LAK on r2SCAN geometries gives an H atom (neighbours Ga at 1.57 Å (which has 3 O); nearest O at 2.73 and 2.77 Å) at an O vacancy holding one H (charge +1; as H on metal; the missing O was bonded to 1 In, 1 Ga and 2 Zn; nearest metals Ga at 1.9 Å, Zn at 2.4 Å, Zn at 2.5 Å, In at 2.8 Å and Ga at 3.3 Å) in melt-quenched amorphous InGaZnO₄ (quench rate 270 K/ps) (remark: such values missed their lab check, which had only other elements; a learned potential made the glass) a C_Q(²H) of 0.082 MHz and an EFG asymmetry parameter η of 0.01.